formula	space group	system	functional	result
triclinic Cu₁₀In₅B₅As₂S₁₈	P1	far pair	DFT (r2SCAN)	lattice constant a 9.726 Å; lattice constant b 9.756 Å; lattice constant c 9.791 Å; shortest distance between the two As atoms 5.204 Å
NbVMo2	Fm-3m	-	DFT (r2SCAN)	lattice constant a 6.282 Å; density 8.994 g/cm³; mean distance to the nearest neighbour 2.720 Å; shortest distance between two atoms 2.720 Å
C54 TiSi2	Fddd	Fe substituting for Ti, 1 in 12	DFT (r2SCAN)	lattice constant a 4.738 Å; lattice constant b 8.173 Å; lattice constant c 8.497 Å; mean distance from the doped site to its 10 nearest neighbours 2.617 Å; change in volume per atom -1.763 %
monoclinic In₃Al₄P₆As	Cm	Pb(Al) center (site 3 of 4), 1 in 12	DFT (r2SCAN)	lattice constant a 13.40 Å; lattice constant b 4.057 Å; lattice constant c 12.12 Å; mean distance from the doped site to its 4 nearest neighbours 2.723 Å; change in volume per atom 1.993 %